Simulation summary

| Compound | System | Functional | Remark | Intrinsic-atomic-orbital (IAO) charge of In (ground state) [e] |
|---|---|---|---|---|
| amorphous HfO2/amorphous InGa3Zn2O8 heterostructure | In atom (bonded to 6 O at 2.12 to 2.23 Å; 1.2 Å from the defect's centre; 2.2 Å into the amorphous InGa3Zn2O8 from the interface) at a Ga vacancy with added 3 H (charge +3; spin moment 1 μB; 2.4 Å into the amorphous InGa3Zn2O8 from the interface) in a stack | HSE06 | one small model of the interface; includes a wider rearrangement of the stack; an unsure alignment; atoms move off their sites | 1.26 |